First-principles data

revTPSS predicts that NbWS3Te (space group P3m1) (remark: doubtful) has a density of states within about 0.4 eV of the Fermi energy of 0.479 states/eV per atom. DFT (PBEsol) predicts that HfRe2 (space group P63/mmc) has a density of states within about 0.4 eV of the Fermi energy of 0.848 states/eV per atom. revPBE predicts that a B atom occupying a N lattice site in delta′-Ti2N (space group I41/amd) (sublattice concentration 1/10) has a density of states within about 0.4 eV of the Fermi energy of 0.508 states/eV per atom. vdW-DF-C09 gives a neutral Sb vacancy (5-fold site) in Sb2AsS2 (space group C2/m) (30-atom cell) a density of states within about 0.4 eV of the Fermi energy of 0.338 states/eV per atom. r2SCAN meta-GGA predicts that B substituting for C (next to 3 Ti and 3 Zr) in ZrTi2C3 (space group P-3m1) (1 in 12) has a density of states within about 0.4 eV of the Fermi energy of 0.173 states/eV per atom. r2SCAN+rVV10 predicts that an Al atom occupying a Si lattice site (site 1 of 3) in ordered Sn0.25Si0.25Ge0.5 (space group Pm) (sublattice concentration 1/6) has a density of states within about 0.4 eV of the Fermi energy of 0.132 states/eV per atom. DFT (PBEsol) gives Zr4Co7Si6 (space group Im-3m) a density of states within about 0.4 eV of the Fermi energy of 0.533 states/eV per atom. DFT-LDA predicts that Ni2Al5 (space group P63/mmc) has a density of states within about 0.4 eV of the Fermi energy of 0.347 states/eV per atom. PBE+D3(BJ) predicts that NbTaS2Se2 (space group P3m1) (remark: doubtful) has a density of states within about 0.4 eV of the Fermi energy of 0.648 states/eV per atom. r2SCAN meta-GGA gives a Pt atom occupying a Ni lattice site in NiRu3Al4 (space group Im-3m) (sublattice concentration 1/4) (remark: doubtful) a density of states within about 0.4 eV of the Fermi energy of 0.469 states/eV per atom. PBE+D3(BJ) gives ZrSeTe (space group P-6m2) a density of states within about 0.4 eV of the Fermi energy of 0.523 states/eV per atom. DFT (PBEsol) predicts that a neutral Zr vacancy in ZrTiSi2 (space group Pmc21) (32-atom cell) has a density of states within about 0.4 eV of the Fermi energy of 0.464 states/eV per atom.